Computed values

With rev-vdW-DF2, we obtain for Co(tmeda)Cl adsorbed on Co(0001) (tmeda: tetramethylethylenediamine) (remark: a pose with a barely broken bond is lower; some starts fell apart, so it may be short-lived) a shortest Co(adsorbate)–Co(surface) bond length of 2.22 angstrom, a shortest Cl–Co bond length between adsorbate and surface of 2.36 angstrom, an adsorbate Co–N bond length of 2.10 angstrom, a longest intra-adsorbate C-N bond length of 1.49 angstrom, an intramolecular C–C bond length of the adsorbed species of 1.52 angstrom and an adsorbate Co–Cl bond length of 2.27 angstrom.